Simulation summary

- rhombohedral C3I3N3 [R-3c, #167], external pressure of 4.5 GPa: optB88-vdW computed band gap 2.01 eV